DFT results

With r2SCAN molecular dynamics, we obtain for the recoil ejection of Mo from the surface of bare Mo(110) surface (kick along the outward normal to the Mo atom, which has 10 Mo-Mo bonds to the surface and is outermost, 0.84 nm² cell at 0 K, one trajectory after a recoil of 8.041 eV) a kinetic energy of the Mo along the normal (at 138.38 fs) of 1.06 eV, a kinetic energy of the Mo along the normal (at 174.38 fs) of 0.73 eV and a kinetic energy of the Mo along the normal (at 216.38 fs) of 0.57 eV.